Compound & System & Functional & Mean Bader charge of Lu [e] \\
\hline
ZrO$_2$:Lu (6.25 cat%) in the monoclinic P21/c phase with compensating V_O on 1.56% of sites & epitaxially strained to the (001) plane of the polar phase at 0% biaxial strain, in its own lowest-energy orientation, single Zr$_{30}$Lu$_2$O$_{63}$ SQS & r2SCAN+rVV10 & 2.19 \\